| formula | symmetry | case | method | remark | result |
|---|---|---|---|---|---|
| hexagonal La2O3 | P-3m1 | Cu on La's site, in its lowest form at each charge | DD-r2SCAN | not checked against measurements | lowest principal value of the force dipole tensor at defect charge q = 0 (positive when it dilates the crystal) -8.9 eV; second-largest principal component of the elastic dipole tensor for charge state 0 (positive if the defect expands the lattice) -2.4 eV; largest eigenvalue of the defect force-dipole tensor at charge 0 (positive when the defect expands the lattice) 2.1 eV |
| Ru-Al compound RuAl | #221 | V_Al–P complex, P adjacent to 8 Ru and 6 Al, including the cost of creating the Al vacancy, relative to gas-phase P2 and pure aluminum | PBEsol on rescaled r2SCAN geometries | not checked against measurements | dissolution energy neglecting zero-point vibrations -1.62 eV; energy of dissolution (r2SCAN ZPVE included) -1.60 eV |
| near-interfacial V_O defect with one N atom added, a-HfO2 on a-In3GaZn2O8 | - | 0.0 Å from interface 2 on the amorphous HfO2 side | HSE06 | one site in one model; one charge is only metastable; the glass itself may hold the carrier; includes a wider rearrangement of the stack; this method missed its lab check | defect level (+2/+1) above E_V of a-In3GaZn2O8 2.30 eV |
| perovskite SrTiO3 with 1 Ba for Sr in 4 formula units | - | (001) film clamped to the lattice of SrRuO3, space group Pm, pseudocubic axes a ≤ b, single domain at 0 K and fixed strain | LDA | the same calculation in r2SCAN+rVV10 missed its lab check; for one orientation of the dopants; the cell is polar, so this may be a frozen ferroelectric's response; its symmetry isn't settled; omits the quantum motion that keeps real SrTiO3 non-polar | smallest principal static dielectric constant ε_s,min 153; lower bound on the middle principal static permittivity 480; highest principal value of the static permittivity tensor 810 |
| gaseous ZrO(OH)2⁻ | - | doublet, anion of: dihydroxooxozirconium | ωB97X-D3(BJ) | - | shortest Zr–O bond length (central atom to ligand) 1.782 angstrom; maximum centre-to-ligand Zr–O distance 2.029 angstrom; θ_min(O–Zr–O) 111 degrees; largest angle subtended at Zr by two O atoms 113 degrees |
| Sc:Hf0.5Zr0.5O2, tetragonal P42/nmc, 6.25% cation-site substitution with 1.56% compensating and 3.12% additional uncompensated O-site vacancies | - | relaxed lattice parameters and positions (zero stress), one Hf15Zr15Sc2O61 SQS, no configurational averaging | r2SCAN+rVV10 | not checked against measurements | shortest lattice parameter of the pseudocubic cell 5.065 angstrom; intermediate pseudocubic lattice constant 5.066 angstrom; longest pseudocubic lattice parameter 5.155 angstrom |
| HfO2, tetragonal, S.G. P42/nmc, 12.5% of cation sites occupied by Ti | - | on a (111) polar-phase template at 0% epitaxial strain, in its own energetically favored orientation, one Hf28Ti4O64 quasirandom configuration | r2SCAN | not checked against measurements; the tetragonal cell is distorted, and is tetragonal only on average | shortest lattice parameter of the pseudocubic cell 5.039 angstrom; intermediate pseudocubic lattice constant 5.072 angstrom; longest pseudocubic lattice parameter 5.237 angstrom |
| an O vacancy with added 2 H near the interface of amorphous HfO2 on amorphous InGaZn4O7 | - | 0.2 Å into the amorphous HfO2 from interface 1 | HSE06 | one site in one model; one charge is only metastable; the passivant doesn't stay bonded at the defect; the defect moves or rebonds away from this site; a nearby site is lower; a lower state of another sort isn't counted; includes a wider rearrangement of the stack; this method missed its lab check | defect level (+4/+2) above E_V of a-InGaZn4O7 3.31 eV |
| gaseous Si(OH)(OtBu)3 | - | name: tris(tert-butoxy)(hydroxy)silane | ωB97M-V without VV10//ωB97X-D3(BJ) | not checked against measurements | mean static electronic polarizability ⟨α⟩ 27.3 Å3 |
| one Na atom on free-standing pristine monolayer 1T-PtS2 | - | where it lands | r2SCAN+rVV10 | - | Bader charge of Na 0.89 e; r_min(Na–S) 2.78 angstrom |
| aqueous [Co(C3H4N2)(OH)(H2O)4]⁺ | - | octahedral, quartet, ligand bound by 1 ring N, protonated at ring N; ligand, in any protonation state: imidazole | ωB97M-V/SMD//B3LYP-D4 with no outer waters | - | IAO charge on Co 1.39 e; intrinsic atomic orbital charge on the imidazole ligand 0.13 e; OH ligand charge (IAO) -0.79 e; average IAO charge per water ligand 0.07 e; highest IAO charge on any H atom 0.426 e; Co spin population 2.78 |
| amorphous In-Ga-Zn oxide (In:Ga:Zn = 2:1:2) | - | O atom (bonded to 3 In and 1 Zn; 2.59 Å from the defect) at interstitial H (charge +1; as a hydroxyl; nearest metals Zn at 2.4 Å, In at 2.5 Å, Ga at 2.5 Å, Ga at 2.5 Å and Zn at 2.6 Å) | r2SCAN | not checked against measurements; a learned potential made the glass; without the cell's charged background, about 0.2 eV higher per unit of positive charge; with the core hole its sign may differ | O 1s BE shift (initial state only) vs. mean O BE of the defect-free film 0.01 eV; O 1s BE shift (initial state only, same atom, defective minus pristine) 0.01 eV |
| wurtzite-type Zn0.67Mg0.33O with strontium substituted on 8.33% of the cation sites | - | relaxed lattice parameters and positions (zero stress), one Zn28Mg16Sr4O48 SQS, no configurational averaging | HSE06 | not checked against measurements | a-axis lattice constant 3.318 angstrom; unit-cell edge c 5.230 angstrom |
| star-C4 adsorbed on Al/Ir-terminated IrAl(110) | - | star-C4: three bare carbon atoms around a fourth | r2SCAN+rVV10//rev-vdW-DF2 | the same calculation in rev-vdW-DF2 missed its lab check | formation energy w.r.t. CH4(g) + H2(g) 9.96 eV |
| Al(CH3)Cl2 on Al-terminated θ-CuAl2(001) | - | - | optB88-vdW//rev-vdW-DF2 | the same calculation in rev-vdW-DF2 missed its lab check | adsorption energy (negative values indicate binding) -1.73 eV; E_form using solid Al and CH4, HCl and H2 gases as references -3.51 eV |
| wurtzite AlN | P63mc | Ge on N's site, charge +1, spin 1, about Cs symmetry, nucleus: Al with 4 N at 1.86 to 2.28 Å and 1 Ge at 2.42 Å, 2.42 Å from the atom with the most spin | r2SCAN on HSE06 geometries | - | quadrupole coupling constant C_Q(²⁷Al) 14.8 MHz; Voronoi atomic spin population ρ 0.102 electrons |
| polar orthorhombic (Pca21) ZrO2 with Sb on 12.5% of the cation sites and compensating vacancies on 3.12% of the O sites | - | stress-free, one quasi-random Zr28Sb4O62 cell | r2SCAN+rVV10 | not checked against measurements | a-axis lattice constant 5.341 angstrom; b 5.091 angstrom; unit-cell edge c 5.112 angstrom |
| gaseous IrCp(thf)⁺ | - | doublet, cation of: (cyclopentadienyl)(tetrahydrofuran)iridium | ωB97X-D3(BJ) | - | zero point energy (ZPE) 5.583 eV |
| clean α-Al2O3(0001) slab | - | surface Al atom (bonded to 3 O, and to C of the adsorbate; 0.5 Å above the adsorbate-free surface's top heavy atom) beside reacted ZnEt2 (split into C2H5Zn (on O) and C2H5 (on Al)), at a coverage of 0.73/nm² | r2SCAN ΔSCF on r2SCAN+rVV10 geometries | its lab check passed, but had no case like this; other products may be lower | aluminum 2p3/2 core-electron binding energy shift (ΔCEBE) from the same level in the substrate -1.43 eV; Al 2p3/2 BE shift from the substrate line (initial-state part only) -1.64 eV; final-state relaxation term in BE(Al 2p3/2) − BE(substrate Al 2p3/2) 0.21 eV |
| Si(100)-(2×1), with one OH and one H on each dimer, and every OH on the same side of the row | - | band of the C-H stretch of CH2 bonded to C and N (the higher in wavenumber of 2 such; one mode per cell) at the reacting site after the step O-H* + Hf(NEtMe)4 → O-Hf(NEtMe)3* + HNEtMe, 1.2 nm² cell | r2SCAN+rVV10 | not checked against measurements; this method's intensities are noisy on Si and Ge, and weak ones by twofold or more; the product may have lower forms | infrared intensity I_⊥ (per cell, field perpendicular to the surface plane) 1.2 km/mol |
| O2(ads) → 2 O(ads) on Rh(111) with 11.9 preadsorbed O atoms per nm² | - | A = 1.01 nm² | harmonic transition-state theory on RPBE//rev-vdW-DF2 | - | log10 of the site-normalized backward rate constant in s⁻¹ at unit coverages, 300 °C -2.6 |
| isolated neutral N–Nb atom pair | - | lowest-lying state found, measured from the free-atom dissociation limit | scalar-relativistic MP2 | not checked against measurements; less sure, as one determinant describes the pair poorly | potential energy of interaction with the atoms 0.8 Å apart 112.6 eV |
| gaseous AlCl(NMe2)2 | - | name: chlorobis(dimethylamido)aluminium | ωB97M-V//ωB97X-D3(BJ) | - | ΔE for cation relaxation from the neutral equilibrium structure -0.30 eV |
| isolated potassium atom on a free-standing hexagonal BN monolayer with a divacancy | - | - | r2SCAN+rVV10 | not checked against measurements | cross-layer diffusion barrier starting at the landing site 4.84 eV |